According to DFT-HSE06, Sr6AsN2Cl3 (C2/m) has a computed band gap of 2.51 eV.
According to DFT-r2SCAN, the rhodium tin phosphide Rh5SnP (P4/mmm) has a computed band gap of 0.00 eV.
At the DFT-HSE06 level, the palladium gallium arsenide Pd3GaAs (Pmc2_1) shows a computed band gap of 0.00 eV.
At the DFT-HSE06 level, the Li-Sr-Bi compound Li4SrBi2 (R-3m) shows a computed band gap of 0.99 eV.
According to DFT-HSE06, K2Pu3O14Se2 (P-1) has a computed band gap of 2.66 eV.
At the DFT-HSE06 level, CsFePO4·6H2O (Imm2) shows a computed band gap of 3.72 eV.
According to DFT-HSE06, MgCuP2O7 (P-1) has a computed band gap of 4.37 eV.
According to DFT-HSE06, rubidium lead tribromide (Pnma) has a computed band gap of 3.60 eV.